crystal & symmetry & method & Debye temperature from elastic wave velocities [K] & measured \\
\hline
MgZrPdCu & F-43m, #216 & GGA-PBEsol & 313.6 & - \\
HfZrCB & P4/mmm, #123 & GGA-PBEsol & 530.5 & - \\
Pb$_{2}$SrS$_{3}$ & P-3m1, #164 & r²SCAN & 252.2 & - \\
Ag$_{3}$CuIn$_{2}$ & Pm, #6 & GGA-PBEsol & 237.4 & - \\
NaLiCdTiO$_{4}$ & I-4, #82 & GGA-PBEsol & 344.7 & - \\
HfV$_{2}$Si$_{6}$ & C222, #21 & GGA-PBEsol & 645.1 & - \\
Ru$_{2}$CuAl$_{3}$ & Cmmm, #65 & GGA-PBEsol & 528.0 & - \\
Ba$_{2}$SnPbO$_{6}$ & Fm-3m, #225 & rev-vdW-DF2 & 433.8 & - \\
NaLiPd$_{3}$O$_{4}$ & Imm2, #44 & MACE-MPA-0 (machine-learned potential) & 333.5 & - \\
Ba$_{3}$STe$_{2}$ & I4/mmm, #139 & GGA-PBEsol & 194.2 & - \\
CsNa$_{2}$Au$_{3}$Br$_{6}$ & C2/m, #12 & GGA-PBEsol & 62.22 & - \\
MgAl$_{2}$HfN$_{4}$ & P2/m, #10 & PET-OMAD-S (machine-learned potential) & 733.2 & - \\
Ba$_{2}$Sr$_{2}$Bi$_{2}$O & I4/mmm, #139 & GGA-PBEsol & 192.7 & - \\
RbIrS2 & R-3m & SOGGA & 307.3 & - \\
PtPd$_{3}$Ge$_{2}$Si$_{2}$ & Amm2, #38 & GGA-PBEsol & 322.1 & - \\
BaBS$_{3}$ & P1, #1 & r²SCAN & 220.9 & - \\
Si$_{4}$GeSn$_{3}$ & Amm2, #38 & MACE-MPA-0 (machine-learned potential) & 256.5 & - \\
Lu2AlInO6 & P21/c & GGA-PBEsol & 452.5 & - \\
NiAuAgIn & I-4m2, #119 & HSE & 189.3 & - \\
HfZrC & P3m1 & GGA-PBEsol & 332.7 & - \\
B$_{8}$P$_{5}$Sb$_{3}$ & Pm, #6 & PET-OMAD-S (machine-learned potential) & 662.4 & - \\
VPd2Cu & P4/mmm & HSE & 365.7 & - \\
BeZnB & F-43m, #216 & GGA-PBEsol & 677.7 & - \\
silica (SiO$_{2}$) & Pna2$_{1}$, #33 & r²SCAN & 525.1 & SiO2 (alpha-quartz, P3121): Debye temperature = 572 K (single crystal, 298 K, from elastic constants) \\
Pt3Pd3Ag3AlIn2 & Cmm2 & GGA-PBEsol & 263.5 & - \\
TiSn$_{3}$C$_{4}$ & R3m, #160 & GGA-PBEsol & 454.5 & - \\
Hf$_{6}$Ag$_{5}$Au & Cmm2, #35 & GGA-PBEsol & 264.6 & - \\
RaMgAsH & P3m1, #156 & GGA-PBEsol & 245.4 & - \\
orthorhombic CdSO₄ & No. 63 & r²SCAN & 366.2 & - \\
Rb2InBiI6 & R3 & HSE & 89.27 & - \\
Cd$_{2}$Si$_{3}$GeO$_{10}$ & P-1, #2 & GGA-PBEsol & 569.2 & - \\
Ga$_{2}$Al$_{3}$As$_{3}$Sb$_{2}$ & Imm2, #44 & MACE-MPA-0+D3(BJ) (machine-learned potential) & 284.0 & - \\